According to DD-RSH-CAM, Nb on Ga's site in Ga3AlP4 in P-43m (an ordered alloy) has a minimum Nb–P interatomic distance in charge state -1 of 2.43 Å and a displacement of Nb from the lattice site in charge state -1 of 0.15 Å.